DFT results

With ωB97X-D3(BJ), we obtain for gaseous La(SiMe3)Cl2⁻ (doublet, rearranged, anion of: dichloro(trimethylsilyl)lanthanum) a Hirshfeld charge of the lanthanum atom of 0.23 e, a Hirshfeld charge q(Cl) per atom of -0.41 e, a Hirshfeld atomic spin population of lanthanum of 0.93 and an unpaired spin population on each chlorine from Hirshfeld analysis of 0.01.

Calculations on one Br atom on suspended graphene containing a double vacancy with its 4 rim C atoms replaced by O (activated complex for permeation) with HSE06-D3(BJ) on r2SCAN+rVV10 geometries (remark: bonds of the sheet break open) yield a total magnetic moment μ_tot (spin contribution) of 1 μB.

Calculations on the nonpolar orthorhombic Pbcn polymorph of HfO2 at cation fractions of 6.25% Sc and 3.12% Mo (fully relaxed, single Hf29Sc2MoO64 SQS) with r2SCAN (remark: not checked against measurements) yield a total energy difference with respect to the polar Pca2_1 polymorph of 11.0 meV per formula unit.

With rev-vdW-DF2, we obtain for Al(CH3)2Cl* → Al(CH3)2* + Cl* on RuAl(100), Al-terminated, 1.9 PF3 nm⁻² precoverage (simulation cell of 1.07 nm² in the surface plane) a length of the breaking Al-Cl bond in the transition state of 3.50 Å, an absolute value of the transition-state imaginary frequency, frozen slab of 38 cm^-1, a Q_ads^TS (Bader, net) of -0.34 e and a ZPE correction to the forward barrier of -0.02 eV.